DFT results

crystal & space group & method & imaginary dielectric function ε$_{2}$ (interband only) at 0.5 eV & imaginary dielectric function ε$_{2}$ (interband only) at 0.75 eV & imaginary dielectric function ε$_{2}$ (interband only) at 1 eV & imaginary dielectric function ε$_{2}$ (interband only) at 1.25 eV & imaginary dielectric function ε$_{2}$ (interband only) at 1.5 eV & imaginary dielectric function ε$_{2}$ (interband only) at 2 eV \\
\hline
hexagonal LaMgGa & No. 189 & DFT-r2SCAN & 28 & 40 & 38 & 41 & 34 & 28 \\